Computed values

Rh [Fm-3m], solute Mn on the (111) surface, unreconstructed, with the B step (close-packed, with a triangular microfacet), on the vicinal (332) surface with terraces 12.3 Å wide, one Mn per 8.0 Å of step, with Mn attached to the step as an adatom by PBEsol (remark: converged only to about 0.04 eV) => WF shift vs. the pristine surface -0.09 eV